Computed values

formula, space group, theory, remark, formation energy [eV/atom]
Ga5N2PAs2, Imm2, HSE06 hybrid DFT, doubtful: it includes the strain energy of another functional's geometry, -0.29
tetragonal Sn₃Pb₃Se₅Te, P4mm, MS-PBEl, doubtful: it includes the strain energy of another functional's geometry, -0.38
rhombohedral B₅PAs₄, R3m, HSE06 hybrid DFT, doubtful: it includes the strain energy of another functional's geometry, -0.19
rhombohedral CoAgSn₆, R3̄, rev-vdW-DF2, doubtful: it includes the strain energy of another functional's geometry, 0.02
tetragonal Ta₂Cu₃, P4/nmm, HSE06 hybrid DFT, doubtful: it includes the strain energy of another functional's geometry, 0.15
rhombohedral Mo₃W₃Sn₂, R3̄, SevenNet-l3i5 (machine-learned potential), -, 0.16
monoclinic C₁₀H₈BrP₃O₂, P2₁/m, r²SCAN+rVV10, doubtful: it includes the strain energy of another functional's geometry, -0.15
tetragonal WAu₄, I4/m, DFT (PBEsol), -, 0.37